DFT results

Crystal	Symmetry	Method	Cohesive energy [eV/atom]	experiment
SrSnTe<sub>2</sub>	Cm	AFQMC	3.574	-
BTe	Fmm2	AFQMC	4.054	-
BaHSI	P63mc	AFQMC	3.638	-
AlBP<sub>2</sub>	P-4m2	AFQMC	4.547	-
ZnAlPS	R3m	AFQMC	3.764	-
lead(II) sulfide	P4/nmm	AFQMC	3.636	PbS (Fm-3m): cohesive energy 570 kJ/mol, or 2.95 eV per atom (heats of formation)
Ca<sub>2</sub>SeTe	R-3m	AFQMC	4.235	-
H<sub>2</sub>InBr<sub>5</sub>	P1	AFQMC	2.387	-
rubidium iodide	P6<sub>3</sub>/mmc	AFQMC	2.804	RbI (Fm-3m): cohesive energy 2.7 eV per atom
AsGaO<sub>2</sub>S	P4mm	AFQMC	3.940	-
CsKH<sub>2</sub>Br<sub>4</sub>	I422	AFQMC	2.647	-
KSbSe<sub>2</sub>	C2/c	AFQMC	2.996	-
Na<sub>4</sub>H<sub>2</sub>O<sub>2</sub>BrCl	Pm	AFQMC	3.420	-
Be<sub>2</sub>SnSiP<sub>4</sub>	I-4	AFQMC	4.037	-
SbSe<sub>2</sub>	C2/m	AFQMC	2.888	-
NaKH<sub>2</sub>	R3m	AFQMC	1.871	-